{"compound": "β-silicon nitride", "space_group": "P63/m, no. 176", "method": "GFN1-xTB (tight binding)", "relative energy vs. the P31c polymorph [meV per atom]": -37.51}